DFT results

We ran MACE-MPA-0 (machine-learned potential) on Mn2Co3Sn [#164] and found that its Hill shear modulus is 83.75 GPa, its modulus of elasticity (Hill average) is 215.6 GPa, its elastic stiffness constant C11 is 301.8 GPa, its elastic stiffness constant C12 is 105.9 GPa, its elastic stiffness constant C13 is 93.43 GPa and its elastic stiffness constant C33 is 329.5 GPa. When BiTeSe3 [#11] (at 6 GPa) is calculated with HSE06 hybrid DFT, the theoretical E_gap is 0.0 eV. We ran DFT (PBEsol) on Ag4SiGeS6 [Cm] and found that its electron band mass is 0.16 m0. We ran DFT (PBEsol) on ZrTiIr4Cu2 [P4/mmm] (at 6 GPa) and found that its average DOS within approximately ±0.4 eV of the Fermi level is 0.695 states/eV per atom. We ran r2SCAN meta-GGA on Li2RaGeSe4 [#121] and found that its theoretical Eg (direct) is 1.867 eV. We ran DFT-LDA on PdAg2CuIn2 [#156] (remark: doubtful: it includes the strain energy of another functional's geometry) and found that its heat of formation is -0.1 eV/atom. When TiIrO3 [#166] is calculated with DFT (PBEsol), the volume per atom is 11 Å³ per atom. We ran GW (G₀W₀@r2SCAN) on CdIn2SiO6 [#146] (uniaxial strain ∥ [0001]: +4.5%, transverse dimensions constant) and found that its theoretical E_gap is 2.5 eV.